{"compound": "AlTiN2", "space_group": "P4/mmm", "method": "r²SCAN", "remark": "the crystal is unstable", "negative of the reaction energy with solid Cu [eV per Cu atom]": 0.41}